Simulation summary

YMo₂B₆ [P6/mmm] by PBEsol → B0 262 GPa